{"compound": "diffusion of germanium in bulk copper", "method": "RPBE", "remark": "the same calculation in r2SCAN missed its lab check", "energy of the substitutional Ge above the most stable state of Ge there [eV]": 0.00, "energy of the pair of substitutional Ge and a vacancy on Cu sites above the most stable state of Ge there [eV]": 0.84}